First-principles data

Calculations on EuIn2 (space group P-3m1) with PBE yield a largest atomic moment of 6.89 μB, a magnetisation of 0.99 T, a size of the spin polarisation at Fermi level of 20 % and a lead of parallel spins over the best other order of 13 meV per magnetic atom.
With HSEsol, we obtain for thallium lanthanum selenide (TlLaSe₂) (space group Pmmn) an energy of formation of -1.55 eV/atom.
Calculations on F₂I₂Ti (space group I4/mmm) with r2SCAN+rVV10 yield a density of 4.44 g/cm³, an energy above competing phases of 28 meV/atom and a cohesive energy of 4.16 eV/atom.
Calculations on the Fe-Co-Ir compound Fe₂Co₅Ir (space group I4/mmm) with r2SCAN yield a density of 10.48 g/cm³, an energy above competing phases of 34 meV/atom, a cohesive energy of 5.09 eV/atom and a states at Fermi level of 0.77 per eV per atom.